Compound, Symmetry, Case, Functional, Remark, Result
bare (0001) face of ruthenium, -, "tetraisopropoxohafnium adsorbed, surface cell area 1.57 nm²", transition-state theory on r2SCAN+rVV10, -, Arrhenius activation energy for molecular desorption (250 °C) 3.54 eV; log10 of the desorption prefactor of the molecularly adsorbed species in s⁻¹ at 250 °C 22.3; log10 of the rate constant for non-dissociative desorption in s⁻¹ at 150 °C -19.9; log10 of the rate constant for non-dissociative desorption in s⁻¹ at 250 °C -11.8; log10 of the rate constant for non-dissociative desorption in s⁻¹ at 350 °C -6.3; log10 of the rate constant for non-dissociative desorption in s⁻¹ at 450 °C -2.4
compacted SiO2 glass, -, "one CO2 molecule, at one cell's bottleneck, in a ring of 10 Si and 10 O atoms, centred 1.97 Å from the nearest atom of the undisturbed glass, closest contact O to O 2.47 Å, at the transition state", r2SCAN+rVV10, the glass is a bond-switching model, 7th highest harmonic frequency of the guest (host atoms fixed) 210 cm^-1; 8th highest harmonic frequency of the guest (host atoms fixed) 130 cm^-1
cubic nickel monoaluminide, Pm-3m, "free-standing 1.29 nm thick (100) film, 9-atomic-layer slab, Al termination on both surfaces, ordered Cl overlayer adsorbed on the upper one at a coverage of 6.1 atoms/nm², 300 K, current ∥ [011]", RPBE on rescaled r2SCAN geometries, not checked against measurements, "Sharvin conductance per unit width 15.5 G₀/nm; ballistic conductance per unit cross-sectional area 0.916 ×10¹⁵ S/m²; ballistic G/A as a fraction of the bulk value 0.919; conductivity ratio σ/σ_bulk assuming equal, constant relaxation times 0.797; ballistic conductance normalised by that of the bare film for the same transport direction 0.951"
Kr + Zr system (two neutral atoms in free space), -, "lowest-energy state found, with respect to the isolated atoms", scalar-relativistic MP2, not checked against measurements, pair potential V(r) at r = 0.8 Å 446.7 eV; pair potential V(r) at r = 0.9 Å 293.1 eV; pair potential V(r) at r = 1 Å 195.4 eV; pair potential V(r) at r = 1.1 Å 132.1 eV; pair potential V(r) at r = 1.2 Å 91.04 eV; pair potential V(r) at r = 1.3 Å 62.00 eV